Computed values

crystal & space group & case & theory & result \\
\hline
tetragonal Ti-Co-Au compound Ti4CoAu & P4/mmm & - & r2SCAN meta-GGA & mean density of states in a window of roughly ±0.2 eV centred on EF 0.558 states/eV per atom; spin polarization near EF 7.28 %; maximum atom-resolved spin moment 1.188 μ_B \\
WC-type niobium nitride & P-6m2 & +4.5% shear strain between [11-20] and [1-100] & r2SCAN meta-GGA & mean density of states in a window of roughly ±0.2 eV centred on EF 0.077 states/eV per atom; strain energy 13.78 meV per atom; shear stress component 9.089 GPa \\
orthorhombic Pt-Ni compound PtNi4 & Immm & - & DFT (PBEsol) & mean density of states in a window of roughly ±0.2 eV centred on EF 1.576 states/eV per atom; spin polarization near EF -73.34 %; maximum atom-resolved spin moment 0.662 μ_B \\
tetragonal lanthanum bismuth arsenide La2BiAs & P4/mmm & at 2 GPa & AM05 & mean density of states in a window of roughly ±0.2 eV centred on EF 0.124 states/eV per atom \\
HfTiMoS6 & R3 & - & DFT (PBEsol) & mean density of states in a window of roughly ±0.2 eV centred on EF 0.504 states/eV per atom; spin polarization near EF 35.73 %; maximum atom-resolved spin moment 1.250 μ_B \\
tetragonal praseodymium scandium antimonide PrScSb & I4/mmm & - & PBEsol+SOC & mean density of states in a window of roughly ±0.2 eV centred on EF 3.219 states/eV per atom; maximum atom-resolved spin moment 2.230 μ_B; maximum absolute m_orb over all atomic sites 1.705 μ_B \\
VS2 & P42/mnm & +1.12% shear strain between [001] and [110] & DFT (PBEsol) & mean density of states in a window of roughly ±0.2 eV centred on EF 0.813 states/eV per atom; strain energy 0.434 meV per atom; shear stress component 0.781 GPa \\
orthorhombic ordered YP0.2As0.8 & Immm & +2.4% biaxial strain in the (001) plane, other dimensions held & DFT (PBEsol) & mean density of states in a window of roughly ±0.2 eV centred on EF 0.114 states/eV per atom; strain energy 15.48 meV per atom; mean in-plane stress σ∥ (positive = tensile) 4.380 GPa \\
tetragonal Bi5CN4 & I4/m & - & WC & mean density of states in a window of roughly ±0.2 eV centred on EF 0.171 states/eV per atom \\
tetragonal W-Ni-Al compound WNi5Al4 & P4/mmm & - & DFT-LDA & mean density of states in a window of roughly ±0.2 eV centred on EF 0.583 states/eV per atom \\
KNdSe2 & R-3m & - & PBEsol+SOC & mean density of states in a window of roughly ±0.2 eV centred on EF 1.484 states/eV per atom; maximum atom-resolved spin moment 2.909 μ_B; maximum absolute m_orb over all atomic sites 1.981 μ_B \\
tetragonal Mn-Fe-Pt-Pd compound MnFe2Pt2Pd5 & P4mm & -2.4% biaxial strain in the (001) plane & DFT-LDA & mean density of states in a window of roughly ±0.2 eV centred on EF 1.068 states/eV per atom; spin polarization near EF -21.01 %; maximum atom-resolved spin moment 3.677 μ_B \\